Simulation summary

Task: estimate the ωB97X-D3(BJ) result for the precursor complex in the gas-phase ligand metathesis of Al(CH3)2Cl with SiH(CH3)3 giving AlH(CH3)Cl and Si(CH3)4 (calculated as a singlet).
Answer: entropy relative to the separated reactants at 298 K and 1 bar -153.6 J/(mol K), length of the additional Al-Si bond between the two reactants 3.17 Å, Mayer bond index of the additional Al–Si bond joining the two reactants 0.12 and Hirshfeld charge of the first reactant fragment -0.17 e